Calculated properties

We ran r2SCAN+rVV10 on amorphous HfO₂-WO₃-Al₂O₃ (molar ratio 48.6:40.9:10.5) (remark: a learned potential made the glass) and found that its dens. is 6.571 g/cm³, its mean cationic coordination number ⟨CN⟩ is 5.37, its bond length (mean) is 1.953 Å and its formation energy E_f is -2.94 eV atom⁻¹.
We ran DFT (r2SCAN) on amorphous Co₈₄B₁₆ (remark: a learned potential made the glass) and found that its dens. is 8.495 g/cm³, its average coordination number is 12.2, its bond length (mean) is 2.424 Å and its formation energy E_f is 0.0596 eV atom⁻¹.
When amorphous Ge38Ga26As5Se31 is calculated with r2SCAN+rVV10 (remark: a learned potential made the glass), the dens. is 5.034 g/cm³, the Young's modulus is 58.3 GPa, the average coordination number is 3.60, the bond length (mean) is 2.476 Å and the formation energy E_f is -0.194 eV atom⁻¹.
When amorphous SiO₂-MgO (molar ratio 53:47) is calculated with a learned potential, the dens. is 2.586 g/cm³, the number density n is 77.57 atoms/nm³ and the mean cationic coordination number is 4.363.
When amorphous Si₀.₇₂Mg₀.₂₃B₀.₀₅O₀.₄₈N₀.₈₅ is calculated with r2SCAN+rVV10 (remark: a learned potential made the glass), the dens. is 2.893 g/cm³, the Young's modulus is 182 GPa, the mean cationic coordination number ⟨CN⟩ is 4.13, the bond length (mean) is 1.809 Å and the formation energy E_f is -1.71 eV atom⁻¹.
We ran r2SCAN+rVV10 on amorphous Nb₂O₅-TiO₂-Ta₂O₅ (molar ratio 59.7:31.9:8.4) (remark: a learned potential made the glass) and found that its dens. is 4.476 g/cm³, its Young's modulus is 74.0 GPa, its mean cationic coordination number ⟨CN⟩ is 5.58, its bond length (mean) is 1.952 Å and its formation energy E_f is -2.93 eV atom⁻¹.
We ran DFT (r2SCAN) on amorphous Fe56B24Si20 (remark: a learned potential made the glass) and found that its dens. is 6.415 g/cm³, its average coordination number is 11.3, its bond length (mean) is 2.409 Å and its formation energy E_f is -0.0285 eV atom⁻¹.
We ran DFT (r2SCAN) on amorphous Co₃₄P₂₅Fe₂₃Ta₁₈ (remark: a learned potential made the glass) and found that its dens. is 9.858 g/cm³, its average coordination number is 11.7, its bond length (mean) is 2.574 Å and its formation energy E_f is -0.267 eV atom⁻¹.
When amorphous SnO₂-ZnO-Al₂O₃-In₂O₃ (molar ratio 56:29.7:10.3:4) is calculated with r2SCAN+rVV10 (remark: a learned potential made the glass), the dens. is 5.962 g/cm³, the Young's modulus is 121 GPa, the mean cationic coordination number ⟨CN⟩ is 5.29, the bond length (mean) is 2.020 Å and the formation energy E_f is -1.97 eV atom⁻¹.
We ran r2SCAN+rVV10 on amorphous La69Zr31 oxide (remark: a learned potential made the glass) and found that its dens. is 5.933 g/cm³, its Young's modulus is 88.7 GPa, its mean cationic coordination number ⟨CN⟩ is 6.42, its bond length (mean) is 2.365 Å and its formation energy E_f is -3.70 eV atom⁻¹.
We ran a learned potential on amorphous As₄₀Te₃₈.₄Se₂₁.₆ and found that its dens. is 5.004 g/cm³, its number density n is 31.38 atoms/nm³ and its average coordination number is 2.47.
We ran r2SCAN+rVV10 on amorphous In₂O₃-MgO-SiO₂ (molar ratio 53.8:26.2:20) (remark: a learned potential made the glass) and found that its dens. is 5.856 g/cm³, its Young's modulus is 105 GPa, its mean cationic coordination number ⟨CN⟩ is 5.32, its bond length (mean) is 2.087 Å and its formation energy E_f is -2.12 eV atom⁻¹.